DFT results

At the DFT (LDA) level, Sn4Pd [No. 68] shows a mean density of states in a window of roughly ±0.2 eV centred on E_F of 0.322 states/eV per atom.

At the PBE+D3(BJ) level, a neutral S vacancy (site 3 of 3) in In8Se5S3 [Pm] (32-atom cell, from the pure elements) shows an E_f of 2.54 eV.

According to r²SCAN+SOC, V substituting for Ti in TiTaC2 [Pmmn] (1 in 8) (remark: doubtful: it includes the strain energy of another functional's geometry) has a substitution energy E_sub of 1.27 eV.

According to DFT-PBE, a (11-20)-oriented surface of ordered Mg0.5Zn0.5Te [No. 160] (4.4 Å film) (remark: doubtful: it includes the strain energy of another functional's geometry) has a surface energy σ of 0.27 J/m^2.

At the DFT (LDA) level, neutral H in an interstitial position in CrNbN [No. 129] (24-atom cell) shows a mean density of states in a window of roughly ±0.4 eV centred on E_F of 0.413 states/eV per atom.

According to rev-vdW-DF2, a neutral Sb-site vacancy in ScGe2SbTe5 [No. 156] (36-atom cell, from the pure elements) has an E_f of 1.25 eV.

According to BLYP, a (110)-oriented surface of B2 TiRu [No. 221] (6.5 Å film) has a mean density of states in a window of roughly ±0.2 eV centred on E_F of 0.758 states/eV per atom.

At the SCAN level, Sr2ZrPbO6 [P4/mbm] shows an electron effective mass of 0.33 m_e.

At the r²SCAN+rVV10 level, Co2CeSi2 [No. 139] (remark: doubtful) shows a mean density of states in a window of roughly ±0.2 eV centred on E_F of 0.911 states/eV per atom.

According to DFT-PBEsol, a (110)-oriented surface of MoGeSi [No. 107] (9.2 Å film) has an avg. NN distance r_NN of 2.554 Å, a film thickness (nucleus to nucleus) of 7.082 Å and a shortest nearest-neighbor distance of 2.504 Å.

According to DFT-PBE, the (110) surface of CoNi2Cu3 [Pmmm] (8.2 Å film) has a workfunction of 4.91 eV.

According to MACE-MPA-0 (machine-learned potential), MnCrTe2 [No. 160] has an E_form of -0.04 eV/atom.

According to DFT-PBEsol, Li3As [No. 221] has a mean density of states in a window of roughly ±0.2 eV centred on E_F of 0.458 states/eV per atom.

According to DFT-r2SCAN, As substituting for Te (next to 4 Hg) in CdHg2Te3 [P3m1] (1 in 12) has a computed electronic gap between occupied and empty levels of 0.000 eV.

At the MACE-MPA-0 (machine-learned potential) level, a (001)-oriented surface of PtHfSi [No. 62] (15.0 Å film) shows a surface energy σ of 2.09 J/m^2.

At the r²SCAN+rVV10 level, a neutral S-on-Se antisite in ordered CdS0.5Se0.5 [No. 156] (36-atom cell, from the pure elements) (remark: doubtful: it includes the strain energy of another functional's geometry) shows an E_f of -0.25 eV.